Computed values

[r2SCAN] oxygen-deficient ferroelectric o-phase HfO2 (Pca2_1), uncompensated, O-site vacancy fraction 1.56%, (111) film at +2% biaxial strain, Hf32O63 cell, uniform polarization reversal with oxygen crossing the cation planes, through Pbcm (remark: the same calculation in r2SCAN+rVV10 missed its lab check; real films switch at far lower fields): E_c,int from the path's maximum slope, forward direction = 18.3 MV/cm, backward-switching intrinsic E_c, from the steepest gradient of the energy–polarization path = 18.3 MV/cm
[PBEsol] wurtzite ZnO with Sr on 25% of the cation sites, stress-free, one quasi-random Zn36Sr12O48 cell, uniform polarization reversal through the layered hexagonal structure (remark: the same calculation in r2SCAN+rVV10 missed its lab check; real films switch at far lower fields): E_c,int from the path's maximum slope, forward direction = 19.7 MV/cm, backward-switching intrinsic E_c, from the steepest gradient of the energy–polarization path = 18.8 MV/cm
[r2SCAN] wz-AlN:In (16.7 at.% of cations) with In in unbroken [0001] columns, mechanically free, Al40In8N48 cell, homogeneous polarity inversion along the layered hexagonal pathway (remark: the same calculation in r2SCAN+rVV10 missed its lab check; real films switch at far lower fields): E_c,int from the path's maximum slope, forward direction = 39.6 MV/cm, backward-switching intrinsic E_c, from the steepest gradient of the energy–polarization path = 39.5 MV/cm
[r2SCAN] wurtzite GaN containing 16.7 at.% boron relative to total cations, (0001) thin film, in-plane biaxial strain +3%, one Ga40B8N48 quasirandom supercell, homogeneous ferroelectric switching along the path through the planar h-BN-like configuration (remark: the same calculation in r2SCAN+rVV10 missed its lab check; real films switch at far lower fields): E_c,int from the path's maximum slope, forward direction = 34.8 MV/cm, backward-switching intrinsic E_c, from the steepest gradient of the energy–polarization path = 34.4 MV/cm
[r²SCAN+rVV10] polar Pca2₁ phase of HfO2 with 9.38 cat.% Pb and compensating vacancies on 4.69% of O sites, zero stress, single Hf29Pb3O61 SQS cell, homogeneous polarization switching with polar and spacer layers interchanged (remark: this method missed its lab check; real films switch at far lower fields): E_c,int from the path's maximum slope, forward direction = 10.0 MV/cm, backward-switching intrinsic E_c, from the steepest gradient of the energy–polarization path = 5.2 MV/cm
[r²SCAN+rVV10] polar orthorhombic (Pca21) ZrO2 with Zn on 6.25% of the cation sites and compensating vacancies on 3.12% of the O sites, stress-free, one quasi-random Zr30Zn2O62 cell, uniform polarization reversal through the tetragonal structure (remark: this method missed its lab check; real films switch at far lower fields): E_c,int from the path's maximum slope, forward direction = 5.4 MV/cm, backward-switching intrinsic E_c, from the steepest gradient of the energy–polarization path = 7.0 MV/cm
[r²SCAN+rVV10] polar Pca2₁ phase of HfO2 with 6.25 cat.% Sm and compensating vacancies on 1.56% of O sites, zero pressure, single Hf30Sm2O63 SQS realization, uniform (no nucleation or domain walls) switching via Pbcm with through-plane O displacement past the cations (remark: this method missed its lab check; real films switch at far lower fields): E_c,int from the path's maximum slope, forward direction = 18.2 MV/cm, backward-switching intrinsic E_c, from the steepest gradient of the energy–polarization path = 17.9 MV/cm
[LDA] Hf0.5Zr0.5O2 (polar orthorhombic, Pca2_1) co-doped with Ga on 3.12% and Sc on 3.12% of cation sites, with charge-compensating vacancies on 1.56% of the O sublattice, zero pressure, single Hf15Zr15GaScO63 SQS realization, uniform (no nucleation or domain walls) switching via Pbcm with through-plane O displacement past the cations (remark: the same calculation in r2SCAN+rVV10 missed its lab check; real films switch at far lower fields): E_c,int from the path's maximum slope, forward direction = 16.3 MV/cm, backward-switching intrinsic E_c, from the steepest gradient of the energy–polarization path = 16.5 MV/cm
[LDA] Pca21-phase HfO2 in which Ce fills adjacent cation planes normal to b in turn, on 12.5% of the cation sites, no applied stress, Hf28Ce4O64 supercell, polarization reversed uniformly by way of the tetragonal phase (remark: the same calculation in r2SCAN+rVV10 missed its lab check; real films switch at far lower fields): E_c,int from the path's maximum slope, forward direction = 13.2 MV/cm, backward-switching intrinsic E_c, from the steepest gradient of the energy–polarization path = 13.2 MV/cm
[PBEsol] polar orthorhombic (Pca21) HfO2 with Sr on 3.12% of the cation sites and compensating vacancies on 1.56% of the O sites, (001) film at -2% biaxial strain, one quasi-random Hf31SrO63 cell, uniform polarization reversal through the tetragonal structure (remark: the same calculation in r2SCAN+rVV10 missed its lab check; the tetragonal structure is distorted; real films switch at far lower fields): E_c,int from the path's maximum slope, forward direction = 19.3 MV/cm, backward-switching intrinsic E_c, from the steepest gradient of the energy–polarization path = 10.0 MV/cm
[r²SCAN+rVV10] HfO2 (polar orthorhombic, Pca2_1) co-doped with Gd on 6.25% and Sc on 6.25% of cation sites, with charge-compensating vacancies on 3.12% of the O sublattice, zero stress, one Hf28Gd2Sc2O62 SQS supercell, coherent switching path through the t-phase (remark: this method missed its lab check; real films switch at far lower fields): E_c,int from the path's maximum slope, forward direction = 10.6 MV/cm, backward-switching intrinsic E_c, from the steepest gradient of the energy–polarization path = 7.7 MV/cm
[r²SCAN+rVV10] Hf0.25Zr0.75O2 (Pca2₁) doped with Ce at 6.25% of the cation sublattice, zero stress, single Zr23Hf7Ce2O64 SQS cell, homogeneous polarization switching with polar and spacer layers interchanged (remark: this method missed its lab check; another path to the same state is lower; real films switch at far lower fields): E_c,int from the path's maximum slope, forward direction = 15.7 MV/cm, backward-switching intrinsic E_c, from the steepest gradient of the energy–polarization path = 16.0 MV/cm
[LDA] polar orthorhombic (Pca21) HfO2, (101)-oriented layer strained biaxially by 0%, whole-crystal polarization flip by way of the tetragonal polymorph (remark: the same calculation in r2SCAN+rVV10 missed its lab check; real films switch at far lower fields): E_c,int from the path's maximum slope, forward direction = 19.9 MV/cm, backward-switching intrinsic E_c, from the steepest gradient of the energy–polarization path = 19.9 MV/cm
[LDA] wurtzite AlN with Y on 16.7% of the cation sites, (0001) film at 0% biaxial strain, one quasi-random Al40Y8N48 cell, uniform polarization reversal through the layered hexagonal structure (remark: the same calculation in r2SCAN+rVV10 missed its lab check; real films switch at far lower fields): E_c,int from the path's maximum slope, forward direction = 31.3 MV/cm, backward-switching intrinsic E_c, from the steepest gradient of the energy–polarization path = 30.9 MV/cm
[r2SCAN] polar Pca2₁ phase of Hf0.5Zr0.5O2 with 3.12 cat.% Mg and compensating vacancies on 1.56% of O sites, (111) thin film, in-plane biaxial strain +1%, one Zr16Hf15MgO63 quasirandom supercell, homogeneous ferroelectric switching along the polar/spacer layer-exchange path (remark: the same calculation in r2SCAN+rVV10 missed its lab check; another path to the same state is lower; real films switch at far lower fields): E_c,int from the path's maximum slope, forward direction = 11.5 MV/cm, backward-switching intrinsic E_c, from the steepest gradient of the energy–polarization path = 9.4 MV/cm
[LDA] wurtzite GaN co-doped with Zn (8.33% of cation sites) and Ti (8.33% of cation sites), unstressed, one Ga40Zn4Ti4N48 SQS, uniform polarity inversion across the flat-layer hexagonal state (remark: the same calculation in r2SCAN+rVV10 missed its lab check; real films switch at far lower fields): E_c,int from the path's maximum slope, forward direction = 32.6 MV/cm, backward-switching intrinsic E_c, from the steepest gradient of the energy–polarization path = 31.2 MV/cm